Simulation summary

Formula; Space group; Case; Theory; Remark; Result
(100) ordered Mg0.75Zn0.25O surface; Imm2; thickness t = 7.0 Å; r²SCAN; -; ionization energy 5.28 eV
CuPS; Pnma; -; PBEsol; -; volume 16.9 Å³ per atom
Pb4GeTe5; I4; (110) surface, 21.3 Å film; HSE06; -; calculated smallest direct gap 1.403 eV
Sc2Hf2Zr; R-3m; -; r²SCAN; -; "lattice constant a 3.200 Å; lattice constant c 39.54 Å"
BaCa2MgSn2O8; P-3; -; optPBE-vdW; doubtful; hole mass (harmonic mean over directions) 2.194 m_e
Rb2LiInF6; Fm-3m; -; r²SCAN+D3(BJ); -; "calculated widest gap near the Fermi level 6.569 eV; calculated gap between filled and empty levels 6.569 eV"
(010) NbPtGe surface; P2_1/m; thickness t = 5.8 Å; r²SCAN; -; density of states within about 0.2 eV of the Fermi level 0.794 states/eV per atom
ordered WS0.5Se0.5Te; P3m1; -; HSE06; -; "calculated widest gap near the Fermi level 0.487 eV; calculated gap between filled and empty levels 0.487 eV"